Simulation summary

crystal & space group & case & functional & substitutional energy [eV] \\
\hline
Ag$_{5}$Cu$_{4}$ & #12 & nickel replacing silver (site 2 of 3), sublattice concentration 1/20 & r2SCAN meta-GGA & 0.56 \\
Sr$_{2}$AuZn$_{3}$ & #69 & gallium replacing zinc (site 2 of 2), sublattice concentration 1/18 & DFT (PBEsol) & -0.44 \\